First-principles data

When the reaction Ru(tmm)(CO)3 → Ru(tmm)(CO)2* + CO (Ru(tmm)(CO)3 = tricarbonyl(trimethylenemethane)ruthenium) at a full inhibitor layer of 1,3-dimethylimidazol-2-ylidene (bound by IMe + H* → C5H9N2*; 0.7 per nm²) on a-SiO2 with a surface OH coverage of 4.1 per nm² (in-plane cell area 1.45 nm², pressure of the gas 10 Pa) is calculated with transition-state theory on HSE06-D3(BJ)//r2SCAN+rVV10 (remark: not checked against measurements; one patch of a glass that a learned potential made; the slab has a lower form; with estimated vibrations), the common logarithm of k_des in s⁻¹ for the volatile product at 250 °C is 12.9.